Calculated properties

With DFT-r2SCAN, we obtain for Ca2CuO2Cl2 (I4/mmm) a DOS within ~0.2 eV of E_F of 0.117 states/eV per atom.